[DFT (r2SCAN)] Ra6Hf5TiO18 (C2/m): electronic permittivity = 4.64, lowest optical vibration = 43 cm⁻¹, highest vibration at Γ, with the longitudinal shift = 760 cm⁻¹
[r²SCANh] Ca2SnC6O6N6 (R-3): electronic permittivity = 3.62, lowest optical vibration at Γ = -69 cm⁻¹, highest vibration at Γ, with the longitudinal shift = 1616 cm⁻¹